We ran r2SCAN on r2SCAN+rVV10 geometries on an O atom (in Cl3H2HfO3Si; bonded to Si and Hf) of the adsorbed product of the step Hf-O-H* + SiCl4 → Hf-O-SiCl3* + HCl (earlier: HfCl4 binds at O-H and loses Cl as HCl, then H2O replaces the grafted group's Cl with OH, releasing HCl (three times)) on α-cristobalite SiO2(101) surface with 4.9 single silanol groups per nm² (coverage = 0.61/nm2) (remark: the product may have lower forms) and found that its O Bader charge (ground state) is -1.45 e, its q_Bader(O) with the core hole (hole charge included) is -0.83 e and its Bader electron gain ΔN of the adsorbate in response to core ionization (overestimates the transferred charge) is 0.14.
When gaseous TiCpBr3 is calculated with PBE0-D3(BJ), the permanent dipole moment is 4.30 D, the E(HOMO) is -7.57 eV, the calculated H-L gap is 4.60 eV, the ZPE is 232.5 kJ/mol, the standard molar entropy at 298 K is 456 J/(mol K) and the harmonic frequency of the strongest IR band is 850 cm⁻¹.